We ran DFT (r2SCAN) on HfNbBi in C2/m and found that its average interband ε₂ between 800 and 2500 nm is 22.

When hexagonal YbPdTl in P-62m is calculated with DFT (r2SCAN), the average interband ε₂ between 800 and 2500 nm is 50.

When monoclinic Y4CSeS2 in P2/m is calculated with DFT (r2SCAN), the average interband ε₂ between 800 and 2500 nm is 12.

We ran DFT (r2SCAN) on tetragonal AgAu4Zn4 in I4/m and found that its average interband ε₂ between 800 and 2500 nm is 42.